Simulation summary

Within r²SCAN+rVV10, TlGe3SbTe5 in Cm is found to have a calculated VBM–CBM gap of 0.2 eV.
SrIr2Al3 in Cmcm was studied in r2SCAN meta-GGA, where its density equals 8.07 g cm⁻³, its formation energy with respect to competing phases equals 4 meV/atom, its cohesive energy Ec equals 5.29 eV/atom and its DOS at EF equals 0.37 per eV per atom.
Within HSE06 hybrid DFT, triclinic YSbS4 in P-1, triclinic is found to have a calculated VBM–CBM gap of 2.4 eV.
Within r2SCAN meta-GGA, rocksalt thorium monosulphide is found to have a calculated VBM–CBM gap of 0.0 eV. As measured, ThS (Fm-3m) has a band gap of 0 eV (a metal, no gap).
cubic CoIn4 in Im-3m, cubic was studied in r2SCAN meta-GGA, where its maximum magnetic moment on an individual atom equals 1.29 Bohr magnetons, its magnetisation μ0M equals 0.13 T, its magnitude of the spin polarisation P at the Fermi energy equals 1 % and its min(E_non-FM) − EFM equals 116 meV per magnetic atom.
monoclinic Y3C2(130) surface in C2/m, monoclinic was studied in r2SCAN meta-GGA, where its WF equals 2.6 eV.
Within r2SCAN meta-GGA, orthorhombic V5B6(131) surface in Cmmm, orthorhombic is found to have a WF of 4.7 eV.
Within r2SCAN meta-GGA, α-trimagnesium diantimonide is found to have a density of 4.02 g cm⁻³, a formation energy with respect to competing phases of 21 meV/atom and a cohesive energy Ec of 2.54 eV/atom. Experimentally, it has a density of 3.99 g/cm³.